NaRbS (P4/nmm), Ag atom occupying a Na lattice site, 1 out of 8 / LAK (remark: doubtful: it includes the strain energy of another functional's geometry) / substitution energy E$_{sub}$ 1.5 eV
SnAg$_{2}$BaS$_{3}$Se (P1), Cu atom occupying an Ag lattice site (site 2 of 2), 1 out of 8 / r2SCAN+rVV10 (remark: doubtful: it includes the strain energy of another functional's geometry) / substitution energy E$_{sub}$ 0.0 eV